DFT results

LDA gives a neutral Si vacancy (next to 3 Ge and 1 Si) in Si2GeSn [P-3m1] (32-atom cell) a calculated occupied-unoccupied gap of 0.000 eV.
EV93 predicts that a Bi-on-Se substitution in orthorhombic Hf₂N₂Se [Immm, no. 71] (1 in every 5 substituted) has a calculated occupied-unoccupied gap of 0.600 eV.
BLYP predicts that Mo substituting for Pd (site 3 of 3) in vysotskite (PdS) [P42/m] (1 in 16) (remark: doubtful: the moment doesn't fit the electron count, so bands are partly filled on this k-mesh) has a calculated occupied-unoccupied gap of 0.000 eV.
DD-PBE0 predicts that a neutral Sn vacancy (site 4 of 4) in MgCdSn4O6 [Cm] (36-atom cell) has a calculated occupied-unoccupied gap of 1.508 eV.